DFT results

At the transition-state theory on r2SCAN+rVV10 level, (1,3-cyclohexadiene)(p-cymene)ruthenium adsorbed on a full inhibitor layer of acetic acid (bound by AcOH → C2H3O2* + ½ H2; 5.6 per nm²), less one molecule per cell, on clean (100) surface of TiN (surface cell area 1.78 nm²) (remark: not checked against measurements; with estimated vibrations) shows a Arrhenius activation energy of molecular desorption (250 °C) of 0.99 eV, a log10 of the prefactor of molecular desorption in s⁻¹ (250 °C) of 18.9, a log10 of the rate constant of molecular desorption in s⁻¹ (150 °C) of 7.1, a log10 of the rate constant of molecular desorption in s⁻¹ (250 °C) of 9.4 and a log10 of the rate constant of molecular desorption in s⁻¹ (350 °C) of 10.9.
At the transition-state theory on optB88-vdW//r2SCAN+rVV10 level, tetrakis(ethylmethylamido)hafnium adsorbed on a full inhibitor layer of aniline (bound by aniline → C6H6N* + ½ H2; 2.7 per nm²), less one molecule per cell, on clean W(110) (surface cell area 1.48 nm²) (remark: not checked against measurements; with estimated vibrations) shows a Arrhenius activation energy of molecular desorption (250 °C) of 1.29 eV, a log10 of the rate constant of molecular desorption in s⁻¹ (150 °C) of 5.1, a log10 of the rate constant of molecular desorption in s⁻¹ (250 °C) of 8.0 and a log10 of the rate constant of molecular desorption in s⁻¹ (350 °C) of 10.0.
According to transition-state theory on r2SCAN+rVV10, MoO2Cl2 adsorbed on a full inhibitor layer of benzoic acid (bound by PhCOOH + OH* → C7H5O2* + H2O; 3.4 per nm²), less one molecule per cell, on non-crystalline SiO2 with 4.1 surface OH groups per square nanometer (surface cell area 1.45 nm²) (remark: not checked against measurements; one patch of a glass that a learned potential made; the slab has a lower form; with estimated vibrations) has a Arrhenius activation energy of molecular desorption (400 °C) of 0.92 eV.
According to transition-state theory on r2SCAN+rVV10, MoF6 adsorbed on bare amorphous HfO2 substrate (surface cell area 1.19 nm²) (remark: a lower, reacted state exists; includes a rearrangement of the surface; one patch of a glass that a learned potential made) has a Arrhenius activation energy of molecular desorption (250 °C) of 2.98 eV, a log10 of the prefactor of molecular desorption in s⁻¹ (250 °C) of 17.7, a log10 of the rate constant of molecular desorption in s⁻¹ (150 °C) of -17.8, a log10 of the rate constant of molecular desorption in s⁻¹ (250 °C) of -11.0, a log10 of the rate constant of molecular desorption in s⁻¹ (350 °C) of -6.4 and a log10 of the rate constant of molecular desorption in s⁻¹ (450 °C) of -3.1.
According to transition-state theory on optB88-vdW//r2SCAN+rVV10, dicarbonyl(methylcyclopentadienyl)(nitrosyl)molybdenum adsorbed on a full inhibitor layer of aniline (bound by aniline → C6H6N* + ½ H2; 2.6 per nm²) on clean Mo(110) (surface cell area 1.54 nm²) (remark: not checked against measurements; with estimated vibrations) has a Arrhenius activation energy of molecular desorption (250 °C) of 0.73 eV, a log10 of the rate constant of molecular desorption in s⁻¹ (150 °C) of 9.1, a log10 of the rate constant of molecular desorption in s⁻¹ (250 °C) of 10.8 and a log10 of the rate constant of molecular desorption in s⁻¹ (350 °C) of 11.9.
According to transition-state theory on r2SCAN+rVV10, tricarbonyl(trimethylenemethane)ruthenium adsorbed on a full inhibitor layer of (dimethylamino)trimethylsilane (bound by SiMe3(NMe2) → SiC5H14N* + ½ H2; 2.0 per nm²), less one molecule per cell, on clean Cu(100) (surface cell area 1.01 nm²) (remark: not checked against measurements; with estimated vibrations) has a Arrhenius activation energy of molecular desorption (250 °C) of 1.54 eV, a log10 of the prefactor of molecular desorption in s⁻¹ (250 °C) of 17.9, a log10 of the rate constant of molecular desorption in s⁻¹ (150 °C) of -0.5, a log10 of the rate constant of molecular desorption in s⁻¹ (250 °C) of 3.0 and a log10 of the rate constant of molecular desorption in s⁻¹ (350 °C) of 5.4.
According to transition-state theory on r2SCAN+rVV10, HfCl4 adsorbed on a full inhibitor layer of (dimethylamino)trimethylsilane (bound by SiMe3(NMe2) → SiC3H9* + C2H6N*; 1.1 per nm²) on Ru(0001) + (2×2)-O_hcp at θ = 1/4 (surface cell area 1.76 nm²) (remark: not checked against measurements; the inhibitors move aside, over an unknown barrier; with estimated vibrations) has a Arrhenius activation energy of molecular desorption (250 °C) of 2.22 eV, a log10 of the prefactor of molecular desorption in s⁻¹ (250 °C) of 17.3, a log10 of the rate constant of molecular desorption in s⁻¹ (150 °C) of -9.2, a log10 of the rate constant of molecular desorption in s⁻¹ (250 °C) of -4.1 and a log10 of the rate constant of molecular desorption in s⁻¹ (350 °C) of -0.7.